First-principles data

Q: What does optB86b-vdW give for an antiparallel bilayer of H-WTe2 on GaS midway between AbbA BaB and AbbA CbC stacking (sites labeled bottom to top, uppercase for anions and lowercase for cations, strained to the same lattice parameter) (remark: not checked against measurements; sensitive to the choice of valence shells)?
A: The energy difference from the AbbA BaB stacking order is 20.86 meV per unit cell and the interlayer distance between facing atomic planes is 3.444 angstrom.